Simulation summary

Compound & Space group & Functional & Mean atomic volume [Å3/atom] \\
\hline
LuRh7 & Fm-3m & PBEsol & 14.3 \\